We ran r2SCAN on CaBe2N2 (I4/mcm) and found that its calculated density is 2.73 g cm⁻³, its E_hull (compound itself excluded from the hull) is -94 meV/atom and its E_coh per atom is 5.12 eV atom⁻¹.